Compound	Space group	Theory	Result
tetragonal SnAu	I4/mmm, No. 139	r²SCAN	unscreened plasma energy of free electrons 8.12 eV; least unscreened plasma energy over polarisations 7.95 eV; lowest plasmon 10.15 eV; plasmonic quality −ε1/ε2 at 633 nm 1.3; sunlight absorbed by an opaque piece 15 %; daylight through a 10 nm film 16 %
tetragonal AuPt4Sr2As3	P-4m2, No. 115	r²SCAN	electrons per atom (filled shells, Pt 5d) 9.0; band centre from the Fermi level (filled shells, Pt 5d) -3.45 eV; electrons per atom (filled shells, Au 5d) 9.7; band centre from the Fermi level (filled shells, Au 5d) -4.51 eV; electrons per atom (filled shells, As 4s) 1.7; band centre from the Fermi level (filled shells, As 4s) -11.84 eV